Calculated properties

## BiMg2O2(AsO4) in Cmcm, (221) surface
r2SCAN+rVV10 results
specific surface energy: 1.0 J m⁻²

## rock-salt NbC in Fm-3m, (100) surface
RPBE results
remark: on (100), O next to Nb, H to C
dissociative chemisorption energy of H2O with fragments on neighbouring sites at the RPBE level: 0.07 eV

## Na2UO2(BO3) in Cmcm, (100) facet
the study of adsorption in HSE06 (starting from r2SCAN's structures) results
E_ads of CO (HSE06): -0.27 eV

## Sr3Ge2Se7 (100) surface in P21/c
r2SCAN+rVV10 results
ionization potential: 5.4 eV

## ZrZn3 in P63/mmc
r2SCAN meta-GGA results
minimum site-exchange energy of two unlike atoms: 2.53 eV

## NiAs-type TiAs in P63/mmc, (10-11) surface
r2SCAN meta-GGA results
work function Φ: 3.2 eV

## Lu2MnTiO6 in P21/c
r2SCAN+U results
volumetric mass density: 7.99 g/cm3
E_compound − E_competing phases: 16 meV atom⁻¹

## AgCd2AlSe2S2 in Cm
r2SCAN+rVV10 results
formation energy: -0.7 eV per atom

## Ag8In8Te7Se8Cl in C2
HSEsol results
cell volume per atom: 30 Å^3/atom

## Ho4Ni10Ga21 in C2/m
r2SCAN meta-GGA results
formation energy: -0.5 eV per atom

## NiPdAl2 in P4/mmm
r2SCAN meta-GGA results
net spin moment: 0.0 μB per atom

## Ba2Pd12Ge7 in P-6
r2SCAN meta-GGA results
net spin moment: 0.0 μB per atom

## Rb2Pb2Se3 in I213
r2SCAN+rVV10 results
volumetric mass density: 5.08 g/cm3
E_compound − E_competing phases: 60 meV atom⁻¹
cohesive energy (E_coh): 3.17 eV per atom

## InSbTe2 in R3m
r2SCAN+rVV10 results
compression modulus: 26 GPa

## LiVSiO4 in Cmcm
r2SCAN+U results
cell volume per atom: 10 Å^3/atom

## Zn2Mo3O8 in P63mc
r2SCAN meta-GGA results
volumetric mass density: 6.36 g/cm3
E_compound − E_competing phases: -31 meV atom⁻¹
cohesive energy (E_coh): 5.27 eV per atom

## ZrGaGe (021) surface in Cmcm
r2SCAN meta-GGA results
specific surface energy: 1.3 J m⁻²

## PtC6N4H12Cl2 in P-1
HSE06 hybrid DFT results
theoretical direct gap E_g^dir: 4.44 eV
theoretical energy gap including spin-orbit interaction: 4.29 eV

## Pd8Au2Tl in C2/m
r2SCAN meta-GGA results
cell volume per atom: 16 Å^3/atom

## Ta5As4 in I4/m
r2SCAN+rVV10 results
formation energy: -0.6 eV per atom

## antiperovskite Ni3CdC in Pm-3m
r2SCAN meta-GGA results
volumetric mass density: 8.92 g/cm3
E_compound − E_competing phases: 27 meV atom⁻¹
cohesive energy (E_coh): 4.51 eV per atom
electronic density of states at the Fermi level N(E_F): 0.88 per eV per atom

## Mn2Pd6Cu (201) surface in P42/mnm
r2SCAN meta-GGA results
specific surface energy: 1.7 J m⁻²

## Li5Ni3Mn2O10 in P-1
r2SCAN+U results
cell volume per atom: 9 Å^3/atom

## Zr4Tl2S in C2/m
r2SCAN meta-GGA results
volumetric mass density: 8.72 g/cm3
E_compound − E_competing phases: 90 meV atom⁻¹
cohesive energy (E_coh): 4.89 eV per atom
electronic density of states at the Fermi level N(E_F): 0.53 per eV per atom

## AgCu3In4Te8 in P1, interstitial Na
a hydrogen-like model (on r2SCAN+rVV10's band mass) results
remark: a hydrogen-like estimate
donor ionisation energy (E_C − E_D): 0.01 eV
ionisation energy of the defect's deepest level with respect to the closer band edge: 0.01 eV

## Sr6YGa(BO3)6 in R-3
HSE06 hybrid DFT results
cell volume per atom: 12 Å^3/atom

## Ba3Zn2Sb4 in C2/m
r2SCAN meta-GGA results
surface energy for the energetically favored orientation and termination: 0.38 J m⁻²

## Pd4Pt4Cd in I4/mmm, (411) surface
r2SCAN meta-GGA results
specific surface energy: 1.7 J m⁻²

## NaIrB (001) surface in Fmmm
BEEF-vdW, on RPBE's structures results
BEEF-vdW hydrogen adsorption energy E_ads: -0.33 eV
CO adsorption energy (BEEF-vdW): -0.90 eV
ΔE_H* − ΔE_CO* (BEEF-vdW): 0.57 eV

## Hf3AlN in Cmcm
HSE06 hybrid DFT results
theoretical electronic band gap: 0.0 eV

## Ba2Si3O8 in P21, (102) surface
r2SCAN meta-GGA results
ionization potential: 3.9 eV

## Cu2MgSiS4 in Pmn21
r2SCAN meta-GGA results
lightest principal electron mass: 0.26 m0
heaviest principal electron mass: 0.36 m0
energy separation to the next conduction band at the CBM: 0.52 eV
minimum CB to CB+1 separation ΔE_min around the CBM: 0.38 eV
abs(E_c↑ − E_c↓): 0.00 eV
smallest principal effective mass of holes: 0.62 m0